Compound & Space group & Theory & Directionally averaged resistivity–mean free path product [10⁻¹⁶ Ω m²] & ρ_0λ within the basal plane [10⁻¹⁶ Ω m²] & ρ_0λ along c [10⁻¹⁶ Ω m²] & Poisson's ratio (Voigt–Reuss–Hill average) & Polycrystalline longitudinal sound velocity [km/s] & Transverse sound velocity v_t of the polycrystalline aggregate [km/s] \\
\hline
tetragonal CuRu2Ta & I-4m2, #119 & PBEsol & 9.149 & 8.118 & 12.26 & 0.338 & 5.421 & 2.682 \\
YCuZnAl & R3m & PBEsol & 12.34 & 11.18 & 15.54 & 0.299 & 4.768 & 2.553 \\
tetragonal Cu2InNi & P4/mmm, #123 & PBEsol & 7.882 & 7.612 & 8.483 & 0.346 & 4.787 & 2.320 \\
tetragonal ScY2Zn & P4mm, #99 & PBEsol & 20.05 & 16.68 & 33.67 & 0.261 & 4.364 & 2.481 \\